Calculated properties

the gas-phase dissociative ionization e⁻ + SiI(OMe) → SiI⁺ + OCH3 + 2 e⁻ was studied in B2GP-PLYP-D3(BJ)//ωB97X-D3(BJ) (remark: not checked against measurements), where its thermodynamic energy threshold E_thr at 0 K equals 11.82 eV.